Computed values

aqueous-phase Si–O bond scission in the SiO2 cluster model Si(OSiH3)2F-OSiH3 by HF in the presence of HCl, 1 M pre-complexed etchant, +3 explicit H2O, associative route by LC-ωPBE-D3(BJ)/SMD//B3LYP-D4 (remark: this method missed its lab check; in ωB97M-V/SMD it lies below a neighboring minimum, so is no barrier from that side) → ΔG‡ for Si-O bond cleavage via TS3 measured from the separated reactants at 25 °C 51.4 kJ/mol
Ge–O hydrolysis (cluster: Ge(OH)F2-OGe(OH)3, model for: GeO2, reagent and solvent: water), model with 3 extra explicit waters, reacting associatively in pure water by ωB97M-V/SMD//B3LYP-D4 (remark: this method missed its lab check; in ωB97M-V/SMD it lies below a neighboring minimum, so is no barrier from that side) → ΔG‡ for H transfer via TS3 measured from the separated reactants at 25 °C 1.1 kJ/mol, ΔG(isolated reactants → H-transfer TS4) at 25 °C 6.7 kJ/mol
the aqueous cleavage of the Ge-N bond of Ge(OH)3-NHGe(OH)3 (a cluster model of the oxidised surface of a nitride of Ge) by F⁻, 3 further explicit waters, etchant at 1 mol/L, associative path by ωB97M-V/C-PCM//B3LYP-D4 (remark: this method missed its lab check; in ωB97M-V/SMD it lies below a neighboring minimum, so is no barrier from that side) → ΔG‡ for H transfer via TS3 measured from the separated reactants at 25 °C 16.7 kJ/mol
aqueous cleavage of the In-O bond of In(OH)2(H2O)-OZn(OH)(H2O)2 (a cluster model of an oxide of In, Ga, Zn or Sn, such as IGZO or ITO) by HF with H3O⁺, via initial addition of the incoming ligand to the metal, 1 M etchant as a preformed complex, 3 added explicit waters by r2SCAN-D4/SMD//B3LYP-D4 (remark: this method missed its lab check; in ωB97M-V/SMD it lies below a neighboring minimum, so is no barrier from that side; includes the metal's uptake of water; the metal may hold too few waters; forms with a further bridge, which can be much lower, were left out) → ΔG‡ for In-O bond cleavage via TS3 measured from the separated reactants at 25 °C -76.2 kJ/mol